Calculated properties

decomposition of adsorbed Ni(CH$_3$N(CH$_3$)CH$_2$C(CH$_3$)O) to an adsorbed Ni atom and adsorbed CH$_3$N(CH$_3$)CH$_2$C(CH$_3$)O on the Al-terminated (100) surface of NiAl by rev-vdW-DF2 (remark: an earlier saddle may be higher) => Ni-C distance in the transition state (breaking bond) 2.54 Å, magnitude of the transition state's imaginary frequency (rigid slab) 102 cm-1, net Bader charge on the adsorbate in the transition state -3.26 e, zero-point correction to the forward barrier -0.03 eV
reaction Ni(CH2CHCH2)2* → Ni(CH2CHCH2)* + CH2CHCH2* on Ni-terminated δ-Ni2Si(100) (axes b < a < c) precovered with 4.8 I per nm², 1.05 nm² of surface per periodic cell by rev-vdW-DF2 (remark: the layer rearranges into a higher form than its reference, and a lower one may exist) => Ni-C distance in the transition state (breaking bond) 2.49 Å, magnitude of the transition state's imaginary frequency (rigid slab) 73 cm-1, net Bader charge on the adsorbate in the transition state -0.30 e, zero-point correction to the forward barrier -0.05 eV
the reaction Ni(CH2CHCH2)(Cp)* → Ni(Cp)* + CH2CHCH2* on Ni/Si-terminated NiSi(111) precovered with 3.5 CH3 per nm², 1.16 nm² cell by rev-vdW-DF2 (remark: the layer rearranges into a higher form than its reference, and a lower one may exist; DFT didn't follow the whole path) => Ni-C distance in the transition state (breaking bond) 2.08 Å, magnitude of the transition state's imaginary frequency (rigid slab) 53 cm-1, net Bader charge on the adsorbate in the transition state -0.84 e, zero-point correction to the forward barrier -0.05 eV
elementary step Ni(CO)* → CO* + Ni* on an Si-terminated NiSi$_2$(111) slab carrying 10.4 preadsorbed Si per nm², 1.15 nm² of surface per periodic cell by rev-vdW-DF2 (remark: the surface itself rearranges) => Ni-C distance in the transition state (breaking bond) 2.59 Å, magnitude of the transition state's imaginary frequency (rigid slab) 59 cm-1, net Bader charge on the adsorbate in the transition state -0.83 e, zero-point correction to the forward barrier -0.04 eV
Ni(C$_2$H$_4$)Cl* dissociation to NiCl* + C$_2$H$_4$* on Ni$_2$Al$_3$(10$\bar{1}$1)-Al by rev-vdW-DF2 (remark: the barrier may be too low, as DFT didn't follow the whole path) => Ni-C distance in the transition state (breaking bond) 3.53 Å, magnitude of the transition state's imaginary frequency (rigid slab) 47 cm-1, net Bader charge on the adsorbate in the transition state -3.56 e, zero-point correction to the forward barrier -0.01 eV